When La2AgSi in Fm-3m is calculated with DFT-LDA, the lowest zone-center optical phonon frequency (negative if imaginary) is 75.00 1/cm.
We ran HSE06 hybrid DFT on Au4AgIn in C2/m (uniaxial [001] strain of +0.8%) and found that its lowest zone-center optical phonon frequency (negative if imaginary) is 41.05 1/cm.
When A15 V3Ir in Pm-3n (uniaxial [001] strain of +3%) is calculated with GGA-PBEsol, the lowest zone-center optical phonon frequency (negative if imaginary) is 128.9 1/cm.
We ran GGA-PBEsol on AgGaTe2O8 in C2/m (on the lattice of AgInTe2O8) and found that its lowest zone-center optical phonon frequency (negative if imaginary) is 37.42 1/cm.
When Cd4SnS5 in I4/mmm is calculated with GGA-PBEsol, the lowest zone-center optical phonon frequency (negative if imaginary) is 40.26 1/cm.
When Al2AsSb in I-42d (biaxially strained by -1.2% in the (001) plane) is calculated with GGA-PBEsol, the lowest zone-center optical phonon frequency (negative if imaginary) is 70.65 1/cm, the directionally averaged lattice thermal conductivity κL at 300 K is 29.53 W m-1 K-1, the basal-plane (⊥ c) lattice thermal conductivity at T = 300 K is 29.68 W m-1 K-1, the lattice thermal conductivity κL along c at 300 K is 29.22 W m-1 K-1 and the κl,avg (300 K, no isotope scattering) is 29.96 W m-1 K-1.
When GeSi8C in R3m is calculated with MACE-MPA-0 (machine-learned potential), the lowest zone-center optical phonon frequency (negative if imaginary) is 67.24 1/cm.
We ran r2SCAN meta-GGA on In2GaAl2P5 in I-4m2 ([110]–[001] shear strain: +1.5%) and found that its lowest zone-center optical phonon frequency (negative if imaginary) is 61.67 1/cm, its ε∞ (isotropic average) is 8.592 and its direction-averaged n(0) is 2.931.
When wolframite indium orthotantalate ([100]–[010] shear strain: +4.5%) is calculated with GGA-PBEsol, the lowest zone-center optical phonon frequency (negative if imaginary) is 104.0 1/cm, the ε∞ (isotropic average) is 4.939 and the direction-averaged n(0) is 2.222.
When YWN3 in Ama2 is calculated with GGA-PBEsol, the lowest zone-center optical phonon frequency (negative if imaginary) is 67.01 1/cm, the ε∞ (isotropic average) is 7.532 and the direction-averaged n(0) is 2.744.
When MgYPt2 in P4/mmm is calculated with PET-MAD-S 1.6 (machine-learned potential), the lowest zone-center optical phonon frequency (negative if imaginary) is 77.30 1/cm.
When In2GaN2As in P3m1 is calculated with HSE06 hybrid DFT, the lowest zone-center optical phonon frequency (negative if imaginary) is 60.47 1/cm.
We ran HSE06 hybrid DFT on BeMg3Se4 in I-42m and found that its lowest zone-center optical phonon frequency (negative if imaginary) is 90.47 1/cm.
We ran SevenNet-l3i5 (machine-learned potential) on Al2TaNbS8 in Immm and found that its lowest zone-center optical phonon frequency (negative if imaginary) is -88.20 1/cm.
When Al2Ga2SbAs3 in Pmm2 (biaxially strained by +1.5% in the (001) plane) is calculated with GGA-PBEsol, the lowest zone-center optical phonon frequency (negative if imaginary) is 54.80 1/cm.
We ran r2SCAN+D3(BJ) on AsF4 in P1 (at 1.5 GPa) and found that its lowest zone-center optical phonon frequency (negative if imaginary) is 58.17 1/cm.